Computed values

Compound; Symmetry; Method; Remark; Highest Γ-point phonon frequency [cm^-1]
Sn3S2Se; P-3m1; PBE; without LO-TO splitting; 217